wurtzite aluminum nitride (P63mc), Co in an interstitial position (Co(i)) by the study of a defect (r2SCAN, against HSE06's band edges) => energy of formation of the defect with the Fermi energy at the gap centre, in the growth limit that favours it 5.07 eV, Co_i formation energy (EF at midgap, elemental Co reference) 5.07 eV
CsSn2Br5 (I4/mcm), interstitial H by the study of a defect (r2SCAN+rVV10, against HSE06's band edges) => energy of formation of the defect with the Fermi energy at the gap centre, in the growth limit that favours it 1.49 eV, ΔE_form(H_i, q = +1) at the VBM -0.06 eV